DFT results

compound & system & theory & remark & result \\
\hline
amorphous In-Ga-Zn oxide (In:Ga:Zn = 1:2:1) & O atom (neighbours Ga at 1.90 Å (which has 4 O), Ga at 1.90 Å (4 O), Ga at 1.92 Å (3 O); 2.55 Å from the defect) at an O vacancy (charge +1; the missing O was bonded to 1 In, 1 Ga and 1 Zn; nearest metals Ga at 1.9 Å, Zn at 2.3 Å, In at 2.5 Å, Ga at 3.2 Å and Zn at 3.2 Å) & LAK on r2SCAN geometries & a learned potential made the glass; this form is never the stable one in HSE06 & s-orbital spin population in the atom's PAW sphere 0.011 electrons; p spin population ρ_p inside the atom's PAW sphere 0.054 electrons \\
InGaZnO4 quenched into the amorphous state at 270 K ps⁻¹ & O atom (neighbours Ga at 1.80 Å (which has 3 O), Zn at 1.89 Å (4 O), In at 2.05 Å (6 O); 2.61 Å from the defect) at an O vacancy (charge +1; the missing O was bonded to 2 In and 1 Ga; nearest metals Ga at 1.8 Å, In at 2.0 Å, In at 2.5 Å, Ga at 3.5 Å and In at 3.5 Å) & HSE06 on r2SCAN geometries & a learned potential made the glass; this form is never the stable one in HSE06 & s-orbital spin population in the atom's PAW sphere 0.007 electrons; p spin population ρ_p inside the atom's PAW sphere 0.062 electrons \\
non-crystalline In-Zn oxide of metal composition In:Zn = 1:5 & In atom (neighbours O at 2.11, 2.13, 2.19 and 2.19 Å; nearest metal Zn at 3.05 Å; 1.94 Å from the defect) with the most spin in its sphere at an O vacancy (charge +1; the missing O was bonded to 3 In; nearest metals In at 1.9 Å, In at 2.2 Å, In at 2.9 Å, Zn at 3.1 Å and Zn at 3.2 Å) & HSE06 on r2SCAN geometries & a learned potential made the glass; it may ionize in a larger cell; this form is never the stable one in HSE06 & s-orbital spin population in the atom's PAW sphere 0.072 electrons; p spin population ρ_p inside the atom's PAW sphere 0.044 electrons; on-site d spin population (PAW sphere) 0.013 electrons \\
amorphous Ga-Zn oxide (Ga:Zn = 1:1) & O atom (neighbours Zn at 1.92 Å (which has 4 O), Zn at 1.93 Å (5 O), Zn at 1.99 Å (4 O), Zn at 2.07 Å (4 O); 2.49 Å from the defect) at interstitial H (charge 0; as H on metal; nearest metals Zn at 1.7 Å, Zn at 2.4 Å, Ga at 2.6 Å, Zn at 2.9 Å and Ga at 3.0 Å) & r2SCAN & a learned potential made the glass; this form is never the stable one in HSE06 & s-orbital spin population in the atom's PAW sphere 0.005 electrons; p spin population ρ_p inside the atom's PAW sphere 0.114 electrons \\
amorphous Ga-Zn oxide (Ga:Zn = 1:2) & O atom (neighbours Ga at 1.88 Å (which has 4 O), Ga at 1.93 Å (5 O), Zn at 1.97 Å (3 O); 3.16 Å from the defect) at an O vacancy (charge +1; the missing O was bonded to 4 Zn; nearest metals Zn at 1.7 Å, Zn at 1.7 Å, Zn at 2.2 Å, Zn at 3.2 Å and Zn at 3.3 Å) & LAK on r2SCAN geometries & a learned potential made the glass; the structure isn't a minimum in HSE06; this form is never the stable one in HSE06 & s-orbital spin population in the atom's PAW sphere 0.005 electrons; p spin population ρ_p inside the atom's PAW sphere 0.038 electrons \\
non-crystalline In–Ga–Zn oxide with [In]:[Ga]:[Zn] = 1:1:2 & O atom (neighbours Ga at 1.87 Å (which has 4 O), In at 2.06 Å (5 O), In at 2.18 Å (4 O); 2.77 Å from the defect) at an O vacancy (charge +1; the missing O was bonded to 3 In and 1 Zn; nearest metals In at 2.0 Å, Zn at 2.0 Å, In at 2.4 Å, In at 2.8 Å and Zn at 3.7 Å) & HSE06 on r2SCAN geometries & a learned potential made the glass; this form is never the stable one in HSE06 & s-orbital spin population in the atom's PAW sphere 0.013 electrons; p spin population ρ_p inside the atom's PAW sphere 0.061 electrons \\
non-crystalline In–Ga–Zn oxide with [In]:[Ga]:[Zn] = 1:3:6 & Zn atom (neighbours O at 1.94, 2.00, 2.11, 2.28 and 2.41 Å; nearest metal Ga at 2.93 Å; 4.37 Å from the defect) at an O vacancy (charge +1; the missing O was bonded to 2 Ga and 1 Zn; nearest metals Ga at 1.8 Å, Zn at 2.2 Å, Ga at 2.3 Å, Zn at 3.1 Å and Ga at 3.1 Å) & HSE06 on r2SCAN geometries & a learned potential made the glass; it may ionize in a larger cell; this form is never the stable one in HSE06 & s-orbital spin population in the atom's PAW sphere 0.004 electrons; p spin population ρ_p inside the atom's PAW sphere 0.000 electrons; on-site d spin population (PAW sphere) 0.000 electrons \\
amorphous In-Zn oxide (In:Zn = 1:3) & O atom (neighbours Zn at 1.94 Å (which has 3 O), Zn at 2.06 Å (4 O), In at 2.11 Å (5 O), In at 2.22 Å (5 O); 2.9 Å from the defect) at an O vacancy (charge +1; the missing O was bonded to 1 In and 3 Zn; nearest metals Zn at 1.9 Å, Zn at 2.0 Å, Zn at 2.4 Å, In at 2.6 Å and Zn at 3.1 Å) & HSE06 on r2SCAN geometries & a learned potential made the glass; it may ionize in a larger cell; this form is never the stable one in HSE06 & s-orbital spin population in the atom's PAW sphere 0.006 electrons; p spin population ρ_p inside the atom's PAW sphere 0.027 electrons \\
amorphous In-Ga-Zn oxide (In:Ga:Zn = 4:2:3) & Zn atom (neighbours O at 1.87, 1.93, 2.01 and 2.03 Å; nearest metal Zn at 2.97 Å; 4.43 Å from the defect) at an O vacancy (charge +1; the missing O was bonded to 1 In, 1 Ga and 1 Zn; nearest metals Ga at 1.7 Å, In at 2.3 Å, Zn at 2.4 Å, In at 2.9 Å and Zn at 3.2 Å) & HSE06 on r2SCAN geometries & a learned potential made the glass; it may ionize in a larger cell; this form is never the stable one in HSE06 & s-orbital spin population in the atom's PAW sphere 0.003 electrons; p spin population ρ_p inside the atom's PAW sphere 0.002 electrons; on-site d spin population (PAW sphere) 0.001 electrons \\
non-crystalline In-Zn oxide of metal composition In:Zn = 5:1 & O atom (neighbours Zn at 2.05 Å (which has 5 O), In at 2.17 Å (4 O), In at 2.22 Å (4 O), In at 2.23 Å (5 O); 1.99 Å from the defect) at an O vacancy (charge +1; the missing O was bonded to 2 In and 1 Zn; nearest metals In at 1.6 Å, Zn at 2.1 Å, In at 2.5 Å, In at 2.6 Å and Zn at 2.7 Å) & r2SCAN & a learned potential made the glass; it may ionize in a larger cell; this form is never the stable one in HSE06 & s-orbital spin population in the atom's PAW sphere 0.010 electrons; p spin population ρ_p inside the atom's PAW sphere 0.078 electrons \\
amorphous In-Zn oxide (In:Zn = 1:2) & In atom (neighbours O at 2.07, 2.12, 2.14, 2.19 and 2.24 Å; nearest metal Zn at 3.04 Å; 3.31 Å from the defect) at interstitial H (charge 0; as H on metal; nearest metals Zn at 1.7 Å, Zn at 1.8 Å, Zn at 2.5 Å, Zn at 3.1 Å and In at 3.3 Å) & LAK on r2SCAN geometries & a learned potential made the glass; the structure isn't a minimum in HSE06; this form is never the stable one in HSE06 & s-orbital spin population in the atom's PAW sphere -0.002 electrons; p spin population ρ_p inside the atom's PAW sphere -0.002 electrons; on-site d spin population (PAW sphere) 0.000 electrons \\
non-crystalline In–Ga–Zn oxide with [In]:[Ga]:[Zn] = 5:1:6 & O atom (neighbours In at 2.07 Å (which has 3 O), Zn at 2.08 Å (4 O), Zn at 2.12 Å (4 O), In at 2.22 Å (6 O); 3.11 Å from the defect) at an O vacancy (charge +1; the missing O was bonded to 1 In and 3 Zn; nearest metals In at 1.6 Å, Zn at 2.0 Å, Zn at 2.2 Å, Zn at 2.6 Å and Zn at 3.0 Å) & r2SCAN & a learned potential made the glass; this form is never the stable one in HSE06 & s-orbital spin population in the atom's PAW sphere 0.005 electrons; p spin population ρ_p inside the atom's PAW sphere 0.084 electrons \\
non-crystalline In-Ga oxide of metal composition In:Ga = 1:1 & Ga atom (neighbours O at 1.86, 1.87 and 1.87 Å; nearest metal Ga at 2.80 Å; 1.91 Å from the defect) with the most spin in its sphere at an O vacancy (charge +1; the missing O was bonded to 1 In and 2 Ga; nearest metals Ga at 1.9 Å, Ga at 2.0 Å, In at 2.5 Å, In at 2.9 Å and Ga at 3.2 Å) & HSE06 on r2SCAN geometries & a learned potential made the glass; it may ionize in a larger cell; this form is never the stable one in HSE06 & s-orbital spin population in the atom's PAW sphere 0.072 electrons; p spin population ρ_p inside the atom's PAW sphere 0.085 electrons; on-site d spin population (PAW sphere) 0.017 electrons \\
amorphous In-Ga-Zn oxide (In:Ga:Zn = 2:3:1) & O atom (neighbours Ga at 1.84 Å (which has 3 O), Ga at 1.87 Å (5 O), In at 2.10 Å (6 O); 3.12 Å from the defect) at an O vacancy (charge +1; the missing O was bonded to 1 In and 2 Ga; nearest metals Ga at 1.8 Å, Ga at 2.0 Å, In at 2.3 Å, Ga at 3.4 Å and Zn at 3.6 Å) & LAK on r2SCAN geometries & a learned potential made the glass; this form is never the stable one in HSE06 & s-orbital spin population in the atom's PAW sphere 0.005 electrons; p spin population ρ_p inside the atom's PAW sphere 0.042 electrons \\
non-crystalline In-Zn oxide of metal composition In:Zn = 2:1 & In atom (neighbours O at 2.08, 2.08, 2.12, 2.14 and 2.18 Å; nearest metal Zn at 3.09 Å; 4.63 Å from the defect) at an O vacancy (charge +1; the missing O was bonded to 3 In; nearest metals In at 2.0 Å, In at 2.1 Å, In at 2.9 Å, In at 3.2 Å and In at 3.7 Å) & LAK on r2SCAN geometries & a learned potential made the glass; it may ionize in a larger cell; this form is never the stable one in HSE06 & s-orbital spin population in the atom's PAW sphere 0.004 electrons; p spin population ρ_p inside the atom's PAW sphere 0.001 electrons; on-site d spin population (PAW sphere) 0.000 electrons \\
non-crystalline In–Ga–Zn oxide with [In]:[Ga]:[Zn] = 1:3:2 & O atom (neighbours Ga at 1.83 Å (which has 4 O), Ga at 1.86 Å (3 O), Zn at 1.99 Å (4 O); 3.2 Å from the defect) at an O vacancy holding one H (charge 0; as H on metal; the missing O was bonded to 3 Ga; nearest metals Ga at 1.8 Å, Ga at 1.8 Å, Ga at 2.0 Å, Ga at 3.5 Å and Zn at 3.5 Å) & LAK on r2SCAN geometries & a learned potential made the glass; it may ionize in a larger cell; this form is never the stable one in HSE06 & s-orbital spin population in the atom's PAW sphere 0.008 electrons; p spin population ρ_p inside the atom's PAW sphere 0.042 electrons \\
amorphous Ga-Zn oxide (Ga:Zn = 1:5) & Zn atom (neighbours O at 1.90, 1.95 and 2.00 Å; nearest metal Zn at 2.85 Å; 2.21 Å from the defect) at an O vacancy (charge +1; the missing O was bonded to 2 Ga and 1 Zn; nearest metals Ga at 1.6 Å, Ga at 1.9 Å, Zn at 2.2 Å, Zn at 3.0 Å and Zn at 3.4 Å) & r2SCAN & a learned potential made the glass; the structure isn't a minimum in HSE06; this form is never the stable one in HSE06 & s-orbital spin population in the atom's PAW sphere -0.001 electrons; p spin population ρ_p inside the atom's PAW sphere 0.004 electrons; on-site d spin population (PAW sphere) 0.008 electrons \\
non-crystalline Ga-Zn oxide of metal composition Ga:Zn = 5:1 & Ga atom (neighbours O at 1.85, 1.87 and 1.87 Å; H at 1.61 Å; nearest metal Ga at 2.79 Å; 1.61 Å from the defect) at an O vacancy holding one H (charge 0; as H on metal; the missing O was bonded to 2 Ga and 1 Zn; nearest metals Ga at 1.6 Å, Ga at 1.8 Å, Zn at 2.2 Å, Ga at 2.9 Å and Ga at 3.1 Å) & HSE06 on r2SCAN geometries & a learned potential made the glass; it may ionize in a larger cell; this form is never the stable one in HSE06 & s-orbital spin population in the atom's PAW sphere -0.009 electrons; p spin population ρ_p inside the atom's PAW sphere 0.008 electrons; on-site d spin population (PAW sphere) 0.020 electrons \\
non-crystalline In-Ga oxide of metal composition In:Ga = 1:2 & O atom (neighbours Ga at 1.89 Å (which has 4 O), Ga at 1.95 Å (4 O), Ga at 2.11 Å (4 O), In at 2.38 Å (6 O); 2.81 Å from the defect) at an O vacancy (charge +1; the missing O was bonded to 2 In and 1 Ga; nearest metals Ga at 1.9 Å, In at 2.7 Å, Ga at 3.0 Å, Ga at 3.2 Å and In at 3.2 Å) & HSE06 on r2SCAN geometries & a learned potential made the glass; it may ionize in a larger cell; this form is never the stable one in HSE06 & s-orbital spin population in the atom's PAW sphere 0.010 electrons; p spin population ρ_p inside the atom's PAW sphere 0.054 electrons \\
non-crystalline In–Ga–Zn oxide with [In]:[Ga]:[Zn] = 2:1:2 & Zn atom (neighbours O at 1.97, 1.99 and 1.99 Å; H at 1.86 Å; nearest metal Ga at 2.57 Å; 1.86 Å from the defect) at an O vacancy holding one H (charge 0; as H on metal; the missing O was bonded to 2 In and 2 Zn; nearest metals Zn at 1.9 Å, In at 2.1 Å, In at 2.3 Å, Zn at 2.4 Å and Ga at 2.7 Å) & r2SCAN & a learned potential made the glass; it may ionize in a larger cell; this form is never the stable one in HSE06 & s-orbital spin population in the atom's PAW sphere 0.006 electrons; p spin population ρ_p inside the atom's PAW sphere 0.025 electrons; on-site d spin population (PAW sphere) 0.026 electrons \\
amorphous Ga2O3 & Ga atom (neighbours O at 1.78, 1.88 and 1.93 Å; nearest metal Ga at 2.97 Å; 1.7 Å from the defect) with the most spin in its sphere at an O vacancy (charge +1; the missing O was bonded to 4 Ga; nearest metals Ga at 1.7 Å, Ga at 2.1 Å, Ga at 2.2 Å, Ga at 2.3 Å and Ga at 3.3 Å) & r2SCAN & a learned potential made the glass; this form is never the stable one in HSE06 & s-orbital spin population in the atom's PAW sphere 0.136 electrons; p spin population ρ_p inside the atom's PAW sphere 0.125 electrons; on-site d spin population (PAW sphere) 0.003 electrons \\
non-crystalline In–Ga–Zn oxide with [In]:[Ga]:[Zn] = 1:1:4 & Zn atom (neighbours O at 2.02, 2.02, 2.02 and 2.02 Å; nearest metal Zn at 2.83 Å; 4.18 Å from the defect) at interstitial H (charge 0; as H on metal; nearest metals Zn at 1.8 Å, Zn at 1.9 Å, Zn at 2.9 Å, Zn at 2.9 Å and Ga at 3.2 Å) & r2SCAN & a learned potential made the glass; this form is never the stable one in HSE06 & s-orbital spin population in the atom's PAW sphere -0.001 electrons; p spin population ρ_p inside the atom's PAW sphere -0.001 electrons; on-site d spin population (PAW sphere) 0.003 electrons \\
non-crystalline In–Ga–Zn oxide with [In]:[Ga]:[Zn] = 2:1:3 & In atom (neighbours O at 2.11, 2.19, 2.22, 2.23, 2.24 and 2.35 Å; nearest metal Ga at 3.00 Å; 6.24 Å from the defect) at an O vacancy holding one H (charge 0; as H on metal; the missing O was bonded to 3 In and 1 Zn; nearest metals In at 2.0 Å, In at 2.1 Å, Zn at 2.4 Å, Zn at 3.2 Å and Zn at 3.2 Å) & HSE06 on r2SCAN geometries & a learned potential made the glass; it may ionize in a larger cell; this form is never the stable one in HSE06 & s-orbital spin population in the atom's PAW sphere 0.002 electrons; p spin population ρ_p inside the atom's PAW sphere 0.000 electrons; on-site d spin population (PAW sphere) 0.000 electrons \\
non-crystalline In–Ga–Zn oxide with [In]:[Ga]:[Zn] = 2:1:1 & O atom (neighbours Ga at 1.98 Å (which has 3 O), In at 2.17 Å (5 O), Zn at 2.17 Å (3 O), In at 2.21 Å (6 O); 2.8 Å from the defect) at an O vacancy holding one H (charge 0; as H on metal; the missing O was bonded to 3 In and 1 Zn; nearest metals Ga at 1.7 Å, In at 1.8 Å, In at 2.3 Å, Zn at 2.9 Å and In at 3.6 Å) & HSE06 on r2SCAN geometries & a learned potential made the glass; this form is never the stable one in HSE06 & s-orbital spin population in the atom's PAW sphere 0.009 electrons; p spin population ρ_p inside the atom's PAW sphere 0.056 electrons \\